DFT results

formula & case & method & remark & segregation energy from the film's middle (negative if favorable) [eV per Nb] \\
\hline
substrate-free HfO2 film 6 cation layers thick, cut parallel to the (101) plane of the tetragonal P42/nmc crystal & indexed on a 3.6 × 3.6 × 5.2 Å cell, bare, doped with 1 Nb for Hf and 1 N for O per 45 Å² cell, dopants in the outermost cation layer & PBEsol on r2SCAN+rVV10 geometries & the same calculation in r2SCAN+rVV10 missed its lab check; the doped film is only metastable; the doped film is only metastable with the dopants in the middle & -0.311 \\